| crystal | symmetry | case | experiment | functional | result |
|---|---|---|---|---|---|
| CdCuSSe | R3m | - | - | GGA-PBEsol | crystallographic density D_x 6.699 g/cm^3; mean NN distance 2.533 Å; lattice parameter along the a axis 3.656 Å; lattice parameter c 18.44 Å; Cu-site bond length averaged over the 6 nearest neighbours 2.502 Å |
| AlN | F-43m | -2% biaxial strain in the (111) plane | unstrained AlN (P63mc): density 3.3 g/cm³ (ceramic, AlN > 97%); unstrained AlN (zincblende, F-43m): a = 4.38 Å | GGA-PBEsol | lattice parameter along the a axis 4.330 Å; crystallographic density D_x 3.354 g/cm^3; mean NN distance 1.871 Å; minimum first-shell distance around N 1.871 Å; longest N–neighbour distance in the first coordination sphere 1.889 Å; ε_⊥ (normal to the (111) plane) 0.749 % |